First-principles data

crystal & symmetry & system & functional & remark & result \\
\hline
(NH2 + H)/Si(100)-(2×1) with one pair on every dimer and all pairs oriented alike along the row & - & band of the rock of CH3 bonded to Si (the 3rd highest in wavenumber of 3 such; one mode per cell) at the reacting site after the step N-H* + SiMe3(NMe2) → N-SiMe3* + HNMe2, simulation cell of 1.2 nm² & rev-vdW-DF2 & the product may have lower forms & harmonic wavenumber 651 cm-1 \\
a-SiO2 (4.1 OH/nm²) & - & band of the skeletal bend at Si bonded to C, two N and O (mixed with the skeletal bend at N bonded to two C and Si; 2 modes per cell) at the reacting site after the step O-H* + SiMe2(NMe2)2 → O-SiMe(NMe2)2* + CH4, simulation cell of 1.5 nm² & r²SCAN+rVV10 & such values missed their lab check in r2SCAN+rVV10; one small patch, and a learned potential made the glass; the product may have lower forms & harmonic wavenumber (intensity-weighted mean) 434 cm-1; harmonic wavenumber with D in place of H 394 cm-1 \\
ordered Hf0.5Zr0.5O2 & #7 & C_O–Y_Zr complex, polar orthorhombic phase, Hf and Zr in alternate (001) planes, charge +2, at a 4-fold site of O, C1 symmetry, local vibrational mode: the highest of 2 & PBEsol at r²SCAN's lattice & its lab check passed, but had no case like this & harmonic wavenumber 1043 cm-1 \\
hydroxyl-terminated monoclinic HfO2(-111) with 2.3 terminal and 2.3 bridged OH per nm² & - & band of the skeletal bend at W bonded to five F and two O (mixed with the skeletal bend at Hf bonded to F and six O; one mode per cell) at the reacting site after the step O-H* + WF6 → O-WF5* + HF, simulation cell of 1.3 nm² & r²SCAN+rVV10 & such values missed their lab check in r2SCAN+rVV10; other bonds also changed, which the equation doesn't show; the product may have lower forms; less sure, as it couples to atoms that were held & harmonic wavenumber 318 cm-1; harmonic wavenumber with D in place of H 317 cm-1 \\
bare Ir(111) & - & band of the in-plane vibration of H bonded to three Ir (mixed with the wag of SiH2 bonded to three Ir; the higher in wavenumber of 2 such; one mode per cell) at the reacting site before the step SiH3* → SiH2* + H* (earlier: SiH4 dissociates at its bond to H), 1.0 nm² cell & r²SCAN+rVV10 & such values missed their lab check in r2SCAN+rVV10; one H had left the Si atom beforehand, which the equation doesn't show & harmonic wavenumber 692 cm-1; harmonic wavenumber with D in place of H 499 cm-1 \\
β-Si3N4(0001) with NH2 and NH coverages of 6.0 and 6.0 nm⁻² & - & band of the twist of NH2 bonded to Hf and Si (the lower in wavenumber of 2 such; one mode per cell) at the reacting site after the step N-HfCl(NH2)2* + NH3 → N-Hf(NH2)3* + HCl (earlier: HfCl4 binds at N-H and loses Cl as HCl, then NH3 replaces the grafted group's Cl with NH2, releasing HCl (twice)), simulation cell of 1.5 nm² & r²SCAN+rVV10 & such values missed their lab check in r2SCAN+rVV10; the product may have lower forms & harmonic wavenumber 904 cm-1 \\
c-indium sesquioxide & - & point defect Mg_In, charge -1, S6 symmetry, local vibrational mode: the only one, in a phonon gap & HSE06 at r²SCAN's lattice & its lab check passed, but had no case like this; may lie within the host's longitudinal optical band & harmonic wavenumber 267 cm-1 \\
cubic yttrium(III) oxide & #206 & Hf_Y–O_i complex, charge -1, C1 symmetry, local vibrational mode: the 3rd highest of 3, mostly of atoms other than the defect's O & RPBE at r²SCAN's lattice & its lab check passed, but had no case like this; may lie within the host's longitudinal optical band & harmonic wavenumber 620 cm-1 \\
a-InGaZnO4 (6.9 OH/nm²) & - & band of the O-H stretch of weakly hydrogen-bonded OH bonded to Ga (one mode per cell) at the reacting site before the step O-H* + Si(OEt)4 → O-Si(OEt)3* + EtOH, simulation cell of 1.2 nm² & rev-vdW-DF2 & such values missed their lab check in r2SCAN+rVV10; one small patch, and a learned potential made the glass & harmonic wavenumber 3661 cm-1 \\
H/Ge(100)-(2×1) at 1 ML coverage (one H on each dimerized Ge) & - & band of the skeletal bend at N bonded to two C and Ge (mixed with the motion of the slab's own bonds; skeletal bend at Ge bonded to three Ge and N; the lower in wavenumber of 2 such; one mode per cell) at the reacting site after the step Ge-H* + Hf(NEtMe)4 → Ge-NEtMe* + HfH(NEtMe)3, simulation cell of 1.3 nm² & DFT (PBEsol) & the product may have lower forms & harmonic wavenumber 297 cm-1 \\
corundum (aluminium oxide) & - & C_Al–La_Al complex, charge 0, C1 symmetry, local vibrational mode: the highest of 3 & RPBE at r²SCAN's lattice & its lab check passed, but had no case like this & harmonic wavenumber 1281 cm-1 \\
pristine Rh(111) & - & band of the Ti-Cl stretch of Cl bonded to Ti (one mode per cell) at the reacting site before the step TiCl3* → TiCl2* + Cl* (earlier: TiCl4 dissociates at its bond to Cl), simulation cell of 1.0 nm² & rev-vdW-DF2 & such values missed their lab check in r2SCAN+rVV10 & harmonic wavenumber 430 cm-1 \\
pristine Mo(110) & - & loss peak (mostly the C-H stretch of CH3 bonded to Mo and Si; the higher in wavenumber of 2 such) in the infrared difference spectrum (after less before, reacting groups only, field normal to the surface, 20 cm-1 line width) of the step F* + SiMe3* → SiMe3F (earlier: SiMe3F dissociates at its bond to F), simulation cell of 1.1 nm² & r²SCAN+rVV10 & such values missed their lab check in r2SCAN+rVV10; the product may have lower forms & harmonic wavenumber 3028 cm-1 \\
H-terminated diamond(111) (one H per surface C atom) & - & band of the rock of CH3 bonded to N (the highest in wavenumber of 4 such; 3 modes per cell) at the reacting site after the step C-H* + Hf(NMe2)4 → C-Hf(NMe2)3* + HNMe2, simulation cell of 0.9 nm² & rev-vdW-DF2 & the product may have lower forms & harmonic wavenumber (intensity-weighted mean) 1233 cm-1 \\
(-111)-oriented monoclinic ZrO2 with a bare surface & - & band of the antisymmetric C-H stretch of CH3 bonded to Si (6 modes per cell) at the reacting site after the step SiMe3(NMe2) → SiMe3* + NMe2*, simulation cell of 1.3 nm² & DFT (PBEsol) & such values missed their lab check in r2SCAN+rVV10; the product may have lower forms & harmonic wavenumber (intensity-weighted mean) 3030 cm-1 \\
hexagonal germanium oxide & - & Si_Ge–Si_Ge complex, charge 0, C1 symmetry, local vibrational mode: the 8th highest of 16, in a phonon gap & r2SCAN meta-GGA & its lab check passed, but had no case like this & harmonic wavenumber 669 cm-1; harmonic wavenumber (³⁰Si in place of ²⁸Si at both of the defect's Si) 661 cm-1; harmonic wavenumber (¹⁸O in place of ¹⁶O at an O 1.63 Å from the defect's Si) 660 cm-1 \\
zinc blende ZnSe & - & Al_Zn–H_i complex, charge 0, C3v symmetry, local vibrational mode: the 2nd highest of 3, a bend or wag of H across its bond to Al, 2-fold degenerate & r2SCAN meta-GGA & - & harmonic wavenumber 818 cm-1; harmonic wavenumber (64-site cell, one k-point) 820 cm-1; harmonic wavenumber (D in place of the defect's H) 583 cm-1 \\
pristine Ru(0001) & - & loss peak (mostly the C-O stretch of CO bonded to W; the higher in wavenumber of 2 such) in the infrared difference spectrum (after less before, reacting groups only, field normal to the surface, 20 cm-1 line width) of the step W(CO)5* → W(CO)4* + CO* (earlier: W(CO)6 dissociates at its bond to CO), simulation cell of 1.0 nm² & r²SCAN+rVV10 & such values missed their lab check in r2SCAN+rVV10; the product may have lower forms & harmonic wavenumber 2111 cm-1 \\
zinc blende carborundum & - & C_Si–P_Si complex, 3C polytype, charge +1, Cs symmetry, local vibrational mode: the 3rd highest of 6, mostly of atoms other than the defect's C and P, in a phonon gap & PBEsol at r²SCAN's lattice & its lab check passed, but had no case like this & harmonic wavenumber 713 cm-1 \\
bare β-Ga2O3(010) & - & band of the antisymmetric C-H stretch of CH3 bonded to N (mixed with the C-H stretch of CH3 bonded to Si; the lower in wavenumber of 2 such; 2 modes per cell) at the reacting site after the step SiMe3(NMe2) → SiMe3* + NMe2*, 1.4 nm² cell & r²SCAN+rVV10 & such values missed their lab check in r2SCAN+rVV10; the product may have lower forms & harmonic wavenumber (intensity-weighted mean) 3064 cm-1; anharmonic wavenumber (Morse estimate) 2934 cm-1; harmonic wavenumber with D in place of H 2268 cm-1 \\
clean Si0.25Ge0.75(001)-2×1 & - & band of the scissor of PH2 bonded to Si (one mode per cell) at the reacting site after the step PH3(g) → PH2* + H* (at the two atoms of one dimer (bare Si and bare Si)), 2.5 nm² cell & rev-vdW-DF2 & the product may have lower forms & harmonic wavenumber 1044 cm-1 \\
wurtzite gallium mononitride & - & N_i–N_i complex, charge 0, C1 symmetry, local vibrational mode: the highest of 7 found about its light atoms, shared by the defect's N and N & RPBE at r²SCAN's lattice & - & harmonic wavenumber 1517 cm-1 \\
zinc blende aluminium arsenide & - & C_As–O_As complex, charge 0, Cs symmetry, local vibrational mode: the highest of 12 found about its light atoms, mainly a stretch of Al-C & r2SCAN meta-GGA & further local modes may be missing & harmonic wavenumber 693 cm-1; harmonic wavenumber (64-site cell, one k-point) 684 cm-1; harmonic wavenumber (¹³C in place of ¹²C at the defect's C) 672 cm-1 \\
zinc-blende GaAs & F-43m & B on Ga's site next to Sn on Ga's site, charge +1, Cs symmetry, local vibrational mode: the highest of 3 & r2SCAN meta-GGA & - & harmonic wavenumber 501 cm-1; harmonic wavenumber (64-site cell, one k-point) 505 cm-1; harmonic wavenumber (¹⁰B in place of ¹¹B at the defect's B) 523 cm-1 \\